First-principles data

[r²SCAN] Mo₉Ge (P2₁/c): volume per atom = 15.5 A^3/atom
[r2SCAN+rVV10] MnBiO₂F (Cc): largest atomic magnetic moment = 4.01 μB, saturation magnetization = 0.00 T, energy change from FM to the most stable non-FM ordering = -50 meV per magnetic atom
[r²SCAN] Bi2Fe4O9 (Pbam), (110) surface: specific surface energy = 0.95 J m⁻²
[r²SCAN] MnFeIr (Imm2): energy gain ΔE of the spin-spiral (SS) state vs. the lowest collinear state = 0.0 meV per magnetic atom, turn angle per unit length of the magnetic spiral = 0 ° per nm, deviation from collinearity of the nearest mutually rotated spins in the spin spiral = 0.00 deg, portion of the energy cost of twisting the magnetic order offset by frustrated couplings = 5 %
[r²SCAN] Sr₆Ge (P-62m): ρ = 3.02 g/cm^3, E_coh = 2.20 eV per atom, N(EF) = 0.52 per eV per atom
[r²SCAN] Cu₂HoO₄ (C2/c) (remark: 4f moments left out): largest atomic magnetic moment = 0.57 μB, saturation magnetization = 0.00 T, energy change from FM to the most stable non-FM ordering = -4 meV per magnetic atom
[rev-vdW-DF2] AlAu₂P₃S₁₂ (P-42m): chain binding energy = 79 meV/Å, excess energy of a freestanding 1D chain over the lowest-energy crystal = 112 meV/Å
[r2SCAN+rVV10] GeSe₃ (Pna2₁): formation energy from the elements = -0.20 eV per atom
[r2SCAN+rVV10] CoNiMgCuSe₄ (R3m) (remark: the magnetic order is undecided): largest atomic magnetic moment = 0.75 μB, saturation magnetization = 0.03 T, magnitude of the spin polarisation P at the Fermi energy = 7 %, energy change from FM to the most stable non-FM ordering = 0.0 meV per magnetic atom
[r²SCAN] Ca4YAl5O10 (P21/c), no spin: formation energy from the elements = -2.97 eV per atom
[HSE06] TiAlScSrO₆ (P2₁), temperature: 300: lattice contribution to the thermal conductivity at 300 K, maximum over all directions (Boltzmann transport, HSE06) = 3.70 W/mK, Tr(κL)/3 of the isotope-pure crystal at 300 K from the phonon Boltzmann equation with HSE06 = 3.50 W/mK, 4-phonon scattering normalised by total scattering for heat-transporting modes at 300 K (phonon Boltzmann equation, HSE06 hybrid DFT) = 8.2 %, HSE06 BTE mean free path Λ50 at 50% thermal conductivity accumulation at 300 K = 27.0 nm, a-axis lattice thermal conductivity at 300 K (BTE, HSE06) = 3.56 W/mK, lattice thermal conductivity along the b axis at 300 K from the Boltzmann transport equation with HSE06 = 3.70 W/mK
[r²SCAN] Mn4Fe5 (I4/mmm): net spin moment = 0.33 μ_B/atom
[r2SCAN+U] CrBF6 (P-1): ρ = 2.84 g/cm^3, energy above the lowest-energy combination of other phases = 8 meV/atom
[the learned potential PET-MAD, at its own relaxed structure and not DFT's] Nb₅Hf₄Si₉ (P-1): equilibrium volume predicted by a machine-learned interatomic potential = 16.18 A^3/atom, MLIP formation energy (MLIP-relaxed structures) = -0.697 eV per atom, MLIP energy above competing phases (MLIP-relaxed structures) = 104 meV/atom
[r2SCANh] B₂O₃ (P3₂): calculated Eg (direct) = 10.34 eV, ρ = 3.17 g/cm^3, energy above the lowest-energy combination of other phases = 25 meV/atom; vs measured: B2O3 (amorphous): density = 1.843 g/cm³
[r²SCAN] ZrFe₂O₄ (I-4) (remark: not an altermagnet): current spin polarization along the optimal direction = 0.00 %, largest altermagnetic splitting between spin-up and spin-down bands = 0.00 eV, mean altermagnetic spin-splitting energy ⟨ΔE⟩ = 0.000 eV
[r2SCAN+U, by a search for non-collinear orders] CuCaO₂ (P6₁22): total magnetic moment allowing for noncollinear order = 0.00 μB per formula unit
[r²SCAN] ThAgNTe(101) (P4/nmm): specific surface energy = 0.81 J m⁻²
[HSE06+D3] Bi2CoSnO6 (P21/c): largest atomic magnetic moment = 2.59 μB, saturation magnetization = 0.00 T, energy change from FM to the most stable non-FM ordering = -44 meV per magnetic atom
[r²SCAN] Na₂Si (P3₁21): net spin moment = 0.00 μ_B/atom
[r2SCAN+rVV10] HgTe (P42/mnm), (301) surface: specific surface energy = 0.18 J m⁻²
[r²SCAN] BaO₂Cl(101) (P-4m2) (remark: perhaps lowered by a distortion): specific surface energy = 0.17 J m⁻²
[r2SCAN+rVV10] ReInS₃ (P-31m): formation energy from the elements = -0.47 eV per atom
[r2SCAN+rVV10] Bi₂Al₄O₁₀ (Pbam): formation energy from the elements = -2.48 eV per atom
[r2SCAN+U] MoCoNi₂O₆ (Pna2₁): ρ = 5.69 g/cm^3, energy above the lowest-energy combination of other phases = 29 meV/atom
[r²SCAN] Mn₃Ti₅C (P4/mmm): ρ = 5.69 g/cm^3, energy above the lowest-energy combination of other phases = 24 meV/atom, E_coh = 4.83 eV per atom, N(EF) = 0.69 per eV per atom
[r2SCAN+rVV10] Ga2SnTe (R3m), (11-20) surface: specific surface energy = 0.52 J m⁻²
[r2SCAN+U] AlCoMg₃₀O₃₂ (P4/mmm) (remark: the magnetic order is undecided): net spin moment = 0.03 μ_B/atom
[r2SCAN+rVV10] ZnCuMnP₂ (P2₁/c): net spin moment = 0.00 μ_B/atom
[r²SCAN] TiZr₆LiB₁₆ (P6/mmm): ρ = 5.38 g/cm^3, energy above the lowest-energy combination of other phases = 51 meV/atom, E_coh = 6.73 eV per atom, N(EF) = 0.13 per eV per atom
[r²SCAN] VCeO₄ (C2/m) (remark: the magnetic order is undecided): largest atomic magnetic moment = 0.62 μB, saturation magnetization = 0.13 T, energy change from FM to the most stable non-FM ordering = 0.0 meV per magnetic atom
[r²SCAN] TiNaKF₆ (P4/nmm): net spin moment = 0.00 μ_B/atom